Calculated properties

Formula & Case & Functional & Remark & Result \\
\hline
unsupported (100) nanosheet comprising 8 cationic layers of orthorhombic Pca21-Hf$_{0.5}$Zr$_{0.5}$O$_2$ & polar axis: c, ordering: alternate Hf and Zr planes, adsorbate loading per face: 2 H$_2$O per 26 Å² & one-shot HSE06 on r2SCAN+rVV10 orbitals and geometries & not checked against measurements; sensitive to the arrangement of H; the k-mesh can miss a band edge & ionisation potential at the positive polar surface 6.80 eV; ionization potential of the negatively polarized surface 7.24 eV; electron affinity E$_{vac}$ − E$_C$ on the side with positive bound polarization charge 1.12 eV; EA (negative polar face) 1.56 eV; calculated energy band gap (counting any surface states) 5.68 eV \\
unsupported (101) nanosheet comprising 8 cationic layers of orthorhombic Pca21-HfO$_2$ & P$_s$ along c, 1 × (F⁻ on the + face, H⁺ on the − face) adsorbed per cell of area 36 Å² & r2SCAN+rVV10 & not checked against measurements; sensitive to the arrangement of H; the k-mesh can miss a band edge & ionisation potential at the positive polar surface 6.95 eV; ionization potential of the negatively polarized surface 6.06 eV; electron affinity E$_{vac}$ − E$_C$ on the side with positive bound polarization charge 2.52 eV; EA (negative polar face) 1.63 eV; calculated energy band gap (counting any surface states) 4.43 eV \\
unsupported (010) nanosheet comprising 6 cationic layers of orthorhombic Pca21-ZrO$_2$ & polar axis [001], NH$_3$-covered surfaces (2 NH$_3$/27 Å² each) & one-shot HSE06 on r2SCAN+rVV10 orbitals and geometries & not checked against measurements; sensitive to the arrangement of H; the k-mesh can miss a band edge & ionization energy averaged over both surfaces 5.58 eV; electron affinity χ (two-surface average) 0.43 eV; calculated energy band gap (counting any surface states) 5.14 eV \\